Calculated properties

Compound & Space group & Case & Method & Work function [eV] & experiment \\
\hline
LiNb$_{6}$Ir & Pm$\bar{3}$ & (211) slab & r²SCAN & 3.8 & - \\
KMg$_{2}$SbP & P4/nmm & (100) slab & r2SCAN+rVV10 & 3.1 & - \\
WOs & Pmma & (011) slab & r²SCAN & 4.7 & - \\
LiCuSb & P$\bar{6}$m2 & (11$\bar{2}$0) slab & r²SCAN & 4.4 & - \\
MgNi$_{2}$O$_{4}$ & Fd$\bar{3}$m & (100) slab & r²SCAN & 5.4 & - \\
Zr$_{8}$Tc & C2/m & (001) slab & r²SCAN & 3.5 & - \\
V$_{3}$SiC & Cmcm & (150) slab & r²SCAN & 4.3 & - \\
DyAlB$_{4}$ & P6/mmm & (0001) slab & r²SCAN & 3.3 & - \\
Ga8Ge & Fmmm & (031) surface & r²SCAN & 4.2 & - \\
AlB2-type NbB2 & P6/mmm & (11-22) surface & r²SCAN & 4.3 & NbB2 (P6/mmm): work function = 3.65 eV (probably effective work function, type uncertain, thermionic emission) \\
Li$_{4}$Nd$_{3}$Ge$_{4}$ & Immm & (110) slab & r²SCAN & 3.2 & - \\
Mn$_{4}$FeGe$_{3}$ & P$\bar{3}$1m & (10$\bar{1}$2) slab & r²SCAN & 4.4 & - \\
K$_{2}$CuZnSb$_{2}$ & P$\bar{6}$m2 & (11$\bar{2}$4) slab & r2SCAN+rVV10 & 3.9 & - \\
orthorhombic dicobalt phosphide & - & (100) slab & r²SCAN & 4.2 & - \\
TaGe$_{2}$ (tantalum digermanide) & P6$_{2}$22 & (11$\bar{2}$1) slab & r²SCAN & 4.4 & - \\
Pd$_{3}$Pt$_{2}$In$_{3}$ & Cmmm & (100) slab & r²SCAN & 4.2 & - \\
BaPt$_{2}$B$_{2}$ & I4/mmm & (100) slab & DFT-LDA & 4.4 & - \\
LiAg6Au & P4/mmm & (112) surface & r²SCAN & 4.3 & - \\
CaLa2Si2S2 & R-3m & (10-14) surface & r²SCAN & 3.2 & - \\
PdZn$_{3}$ & I4/mmm & (111) slab & r²SCAN & 4.5 & - \\
A15 Mo$_{3}$Ge & Pm$\bar{3}$n & (210) slab & GGA-PBEsol & 4.5 & - \\
B$_{2}$CN & Pmma & (010) slab & r²SCAN & 5.0 & - \\
Hf$_{2}$Zr$_{2}$CuAu & P4/mmm & (110) slab & r²SCAN & 3.8 & - \\
CoGa$_{4}$Al & I4/mcm & (211) slab, without spin polarization & r²SCAN & 4.3 & - \\